Calculated properties

crystal & space group & theory & remark & TiO$_2$–ZrO$_2$ mixing energy (Pnma endmembers as reference) [meV per atom] \\
\hline
ZrTiO$_4$ & No. 26 & revPBE0 & doubtful: it includes the strain energy of another functional's geometry & 37.80 \\